DFT results

- As4BeGeSiZn (space group I-4): SevenNet-0 (machine-learned potential) incompressibility 63 GPa
- InCuS2 (space group P3m1), on the lattice of YCuS2: HSE06 average nearest-neighbor distance ⟨d_NN⟩ 2.398 angstrom, average distance from the In site to its 6 nearest neighbors 2.692 angstrom
- H4MgNa2 (space group I4/mmm): PBEsol minimum optical phonon frequency ω_min at the Γ point (imaginary modes negative) 99.71 cm-1, relative permittivity ε_r (electronic contribution, averaged over directions) 3.503, n_avg (long-wavelength limit, mean over directions) 1.872, Δn (n_e − n_o) -0.021
- CGe4Sn (space group I-4m2): LDA (remark: without LO-TO splitting) highest-frequency Γ mode without LO–TO splitting 509 cm-1